According to r2SCAN, an O atom (bonded to 1 Ga and 2 Zn; 3.78 Å from the defect) at an O vacancy (charge +2; the missing O was bonded to 2 In and 1 Zn; nearest metals Zn at 2.0 Å, In at 2.5 Å, In at 2.6 Å, Zn at 2.8 Å and Zn at 3.0 Å) in amorphous phase of InGaZnO4 (270 K/ps quench) (remark: such values missed their lab check; a learned potential made the glass; includes a lasting rearrangement of the glass) has a ¹⁷O quadrupolar coupling constant C_Q of -3.61 MHz and an asymmetry parameter η of the electric field gradient tensor of 0.87.